Computed values

When multilayer MoS$_{2}$ with 5 layers in AbA-CaC-AbA-CaC-AbA registry (stacking listed bottom to top, anions in uppercase) is calculated with optB86b-vdW (remark: not checked against measurements), the spacing between the facing atomic planes of layers 1 and 2 (from the bottom) is 3.035 Å, the spacing between the facing atomic planes of layers 2 and 3 (from the bottom) is 3.034 Å, the spacing between the facing atomic planes of layers 3 and 4 (from the bottom) is 3.034 Å and the spacing between the facing atomic planes of layers 4 and 5 (from the bottom) is 3.035 Å.